At the PBEsol on HSE06 geometries level, the complex formed by a fluorine interstitial defect and tin at a substitutional site (F_i–Sn_Si) in diamond cubic Si (No. 227) (charge 0, spin 1/2, about Cs symmetry, nucleus: Si with 3 Si at 2.33 to 2.34 Å and 1 Sn at 2.51 Å, 2.51 Å from the atom with the most spin, mean of 2 alike) (remark: this charge is never the stable one; probably depends on the cell's size; the isotropic part lacks core polarization) shows an isotropic part of the ²⁹Si hyperfine tensor of -26.4 MHz and an axial spin-dipolar term b of the ²⁹Si A-tensor (A∥ = a_iso + 2b) of -2.44 MHz.